| Compound | Space group | System | Functional | Remark | Result |
|---|---|---|---|---|---|
| cubic BAs | F-43m | Be on B's site next to a vacancy of B, in its lowest form at each charge | DFT-HSE06 | the spin is unsure; not checked against measurements | relaxation volume in charge state -1 with the Fermi level at the valence band maximum 2.1 Å³; trace of the relaxation volume tensor for q = -1, E$_F$ at the CBM 3.2 Å³; min. slope of formation energy vs. (001) biaxial tensile strain across orientational variants of the defect, q = -1, E$_F$ = VBM -119 meV/%; upper bound over defect orientations of the formation energy change per unit tensile biaxial strain in the (001) plane, charge -1, Fermi level at VBM 150 meV/%; lowest slope of formation energy vs. tensile strain among defect orientations, uniaxial stress along [110], charge -1, Fermi level at the valence band maximum -63 meV/%; strain coefficient of the formation energy (tension positive) for uniaxial loading along [110] with free lateral relaxation, most positive over orientations, charge -1, Fermi level at E$_V$ 154 meV/% |
| Hf1 O4 Zr1 | Pc, no. 7 | complex of hafnium-site lanthanum and hafnium-site aluminum, ordered alloy, lowest-energy configuration for each charge state | DD-r2SCAN | not checked against measurements | relaxation volume in charge state -2 with the Fermi level at the valence band maximum 10.0 Å³; trace of the relaxation volume tensor for q = -2, E$_F$ at the CBM 5.7 Å³; strain derivative of the defect formation energy, dE_f/dε, for biaxial tension in the (001) plane, q = -2, E$_F$ at the VBM -164 meV/%; dE_f/dε (uniaxial stress ∥ [100], tensile ε > 0, q = -2, E$_F$ = E$_{VBM}$) -4 meV/% |
| zinc blende GaP | F-43m, no. 216 | complex of a phosphorus vacancy and phosphorus-site sulfur, minimum-energy geometry along the jump path | DFT-r2SCAN | a rival form or path lies close; not checked against measurements | relaxation volume in charge state -2 with the Fermi level at the valence band maximum -5.1 Å³; trace of the relaxation volume tensor for q = -2, E$_F$ at the CBM 1.0 Å³ |
| ZrC | Fm-3m | interstitial F, another low site, F takes a site of C and pushes that atom out, F next to 6 Zr and 1 C, host C displaced off the lattice sites, 0.21 Å from the nearest ideal C site | DFT-r2SCAN | rough, from a coarse k-mesh | defect relaxation volume 13.5 Å³ |
| diamond cubic Si | Fd-3m | Al on Si's site next to Zn on Si's site, in its lowest form at each charge | DD-r2SCAN | - | defect relaxation volume for q = 0 8.1 Å³; (dE_f/dε_∥)_min over orientations, (001) biaxial strain, tension positive, q = 0 -92 meV/%; maximum dE_f/dε over defect orientations for biaxial tensile strain in the (001) plane, charge state 0 -49 meV/%; minimum ∂E$_{form}$/∂ε over orientations, uniaxial tension along [110] with lateral relaxation, charge state 0 -109 meV/%; strain derivative of the defect formation energy for uniaxial stress along [110] (tensile strain positive), charge state 0, maximum over defect orientations 23 meV/% |
| beta-Ga$_2$O$_3$ | - | complex of gallium-site zinc and oxygen-site carbon, lowest formation energy configuration for each q | DFT-r2SCAN | not checked against measurements | defect relaxation volume for q = 0 7.5 Å³ |
| Si2 Ta1 | P6$_2$22, no. 180 | migration of the sulfur interstitial, between jumps S replaces a lattice Si and forces it out, taken at the rate-limiting saddle for 3D migration, where S adjoins 4 Si and 2 Ta and host Si lies off the regular sites | DFT-r2SCAN | rough, from a coarse k-mesh | defect relaxation volume 19.1 Å³ |
| hexagonal GaN | - | complex of gallium-site cadmium and nitrogen-site arsenic, lowest formation energy configuration for each q | DD-r2SCAN | not checked against measurements | relaxation volume in charge state +1 with the Fermi level at the valence band maximum 23.2 Å³; trace of the relaxation volume tensor for q = +1, E$_F$ at the CBM 29.2 Å³; strain derivative of the defect formation energy, dE_f/dε, for biaxial tension in the (001) plane, q = +1, E$_F$ at the VBM -669 meV/%; dE_f/dε (uniaxial stress ∥ [100], tensile ε > 0, q = +1, E$_F$ = E$_{VBM}$) -225 meV/% |
| monoclinic HfO$_2$ | P2$_1$/c, no. 14 | complex of oxygen-site sulfur and oxygen-site sulfur, lowest formation energy configuration for each q | DD-r2SCAN | not checked against measurements | relaxation volume in charge state -1 with the Fermi level at the valence band maximum 11.2 Å³; trace of the relaxation volume tensor for q = -1, E$_F$ at the CBM 9.9 Å³ |
| Hf | P6$_3$/mmc, no. 194 | Cl–vacancy complex, Cl coordinated by 5 Hf | DFT-r2SCAN | rough, from a coarse k-mesh | defect relaxation volume 5.6 Å³ |
| Nb1 Si2 | P6$_2$22, no. 180 | P bound to the Nb vacancy, P adjacent to 4 Nb and 9 Si, with off-site displacement of host Si | DFT-r2SCAN | rough, from a coarse k-mesh | defect relaxation volume 0.6 Å³ |
| Al2 Pt1 | Fm-3m, no. 225 | added C atom, Pt-site kick-out, with the displaced Pt kept in the cell | DFT-r2SCAN | another form has nearly the same energy | Ω$_{rel}$ (supercell size: 192 sites) -4.4 Å³; distance from the point-defect atom to the closest aluminum atom 2.08 Å; QTAIM charge of the C defect atom -2.92 e |
| α-Al$_2$O$_3$ | R-3c, no. 167 | complex of aluminum-site gallium and aluminum-site carbon, lowest formation energy configuration for each q | DFT-HSE06 | not checked against measurements | relaxation volume in charge state +1 with the Fermi level at the valence band maximum 5.1 Å³; trace of the relaxation volume tensor for q = +1, E$_F$ at the CBM 13.3 Å³; strain derivative of the defect formation energy, dE_f/dε, for biaxial tension in the (001) plane, q = +1, E$_F$ at the VBM 60 meV/%; lowest slope of formation energy vs. tensile strain among defect orientations, uniaxial stress along [100], charge +1, Fermi level at the valence band maximum 17 meV/%; strain coefficient of the formation energy (tension positive) for uniaxial loading along [100] with free lateral relaxation, most positive over orientations, charge +1, Fermi level at E$_V$ 25 meV/% |
| zinc blende GaAs | F-43m, no. 216 | nickel interstitial, lowest formation energy configuration for each q | DFT-HSE06 | - | defect relaxation volume for q = 0 6.8 Å³; slope of the defect formation energy versus biaxial strain in the (001) plane (tensile positive) for charge state 0 -35 meV/%; minimum ∂E$_{form}$/∂ε over orientations, uniaxial tension along [110] with lateral relaxation, charge state 0 -26 meV/%; strain derivative of the defect formation energy for uniaxial stress along [110] (tensile strain positive), charge state 0, maximum over defect orientations -9 meV/% |
| c-BN | - | complex of nitrogen-site sulfur and nitrogen-site carbon, lowest formation energy configuration for each q | DFT-HSE06 | not checked against measurements | defect relaxation volume for q = 0 10.8 Å³; (dE_f/dε_∥)_min over orientations, (001) biaxial strain, tension positive, q = 0 -426 meV/%; maximum dE_f/dε over defect orientations for biaxial tensile strain in the (001) plane, charge state 0 -423 meV/%; minimum ∂E$_{form}$/∂ε over orientations, uniaxial tension along [110] with lateral relaxation, charge state 0 -219 meV/%; strain derivative of the defect formation energy for uniaxial stress along [110] (tensile strain positive), charge state 0, maximum over defect orientations -208 meV/% |
| Re | P6$_3$/mmc, no. 194 | oxygen interstitial, most stable position, O coordination: 4 Re | DFT-r2SCAN | rough, from a coarse k-mesh | defect relaxation volume 10.0 Å³ |
| cubic ZnS | - | complex of a zinc vacancy and zinc-site titanium, minimum-energy geometry along the jump path | DFT-r2SCAN | a rival form or path lies close; not checked against measurements | defect relaxation volume for q = 0 -1.4 Å³ |
| zinc-blende AlAs | F-43m | interstitial Sn, in the lowest form on its migration path | DFT-r2SCAN | a rival form or path lies close; not checked against measurements | relaxation volume in charge state +2 with the Fermi level at the valence band maximum 26.6 Å³; trace of the relaxation volume tensor for q = +2, E$_F$ at the CBM 20.3 Å³ |
| CuAu-I ordered InGaAs$_2$ | P-4m2, no. 115 | complex of an indium vacancy and arsenic-site sulfur, ordered alloy, lowest-energy configuration for each charge state | DFT-HSE06 | not checked against measurements | relaxation volume in charge state -1 with the Fermi level at the valence band maximum -27.8 Å³; trace of the relaxation volume tensor for q = -1, E$_F$ at the CBM -44.5 Å³; strain derivative of the defect formation energy, dE_f/dε, for biaxial tension in the (001) plane, q = -1, E$_F$ at the VBM 226 meV/%; minimum strain derivative of the defect formation energy over orientations, uniaxial tension along [100] of the tetragonal cell, charge state -1, Fermi level at the VBM 65 meV/%; max. dE_f/dε over orientations (uniaxial stress ∥ [100], tetragonal cell, tensile ε > 0, q = -1, E$_F$ = E$_{VBM}$) 156 meV/% |
| wurtzite AlN | P63mc | S on N's site next to a vacancy of N, in its lowest form at each charge | DD-r2SCAN | not checked against measurements | defect relaxation volume for q = 0 13.2 Å³; slope of the defect formation energy versus biaxial strain in the (001) plane (tensile positive) for charge state 0 -240 meV/%; minimum ∂E$_{form}$/∂ε over orientations, uniaxial tension along [100] with lateral relaxation, charge state 0 -139 meV/%; strain derivative of the defect formation energy for uniaxial stress along [100] (tensile strain positive), charge state 0, maximum over defect orientations -38 meV/% |
| zircon (ZrSiO$_4$) | - | nitrogen interstitial, minimum-energy geometry along the jump path | DFT-HSE06 | not checked against measurements | relaxation volume in charge state +3 with the Fermi level at the valence band maximum 9.0 Å³; trace of the relaxation volume tensor for q = +3, E$_F$ at the CBM 22.3 Å³ |
| Co | Fm-3m, no. 225 | gallium substitutional | RPBE | this method missed its lab check | defect relaxation volume 2.6 Å³; slope of the defect formation energy versus biaxial strain in the (111) plane (tensile positive) -44 meV/%; strain coefficient of the formation energy for uniaxial stress along [100], tension positive -8 meV/% |
| Hf1 O4 Si1 | I4$_1$/amd, no. 141 | complex of an oxygen vacancy and oxygen-site nitrogen, lowest formation energy configuration for each q | DFT-r2SCAN | not checked against measurements | relaxation volume in charge state +2 with the Fermi level at the valence band maximum 4.2 Å³; trace of the relaxation volume tensor for q = +2, E$_F$ at the CBM 12.1 Å³ |
| alpha-BeO | - | complex of a beryllium vacancy and beryllium-site calcium, minimum-energy geometry along the jump path | DFT-r2SCAN | a rival form or path lies close; not checked against measurements | relaxation volume in charge state -2 with the Fermi level at the valence band maximum 19.7 Å³; trace of the relaxation volume tensor for q = -2, E$_F$ at the CBM 3.9 Å³ |